DFT results

- LaYGeI2 (R3m, No. 160), two-dimensional structure, 1L nanosheet: PBE+D3(BJ) (remark: doubtful) electron affinity χ 4.53 eV